Task: estimate the PBE+D3(BJ) result for TaBiS$_{4}$ [P$\bar{6}$m2].
Answer: lattice constant a 3.458 Å, lattice parameter c 12.33 Å, mass density 6.736 g/cm³ and ⟨d$_{NN}$⟩ 2.614 Å

Q: What does PET-OMat-S (machine-learned potential) give for Ga$_{3}$Te [Fm$\bar{3}$m]?
A: The heat of formation is 0.12 eV/atom.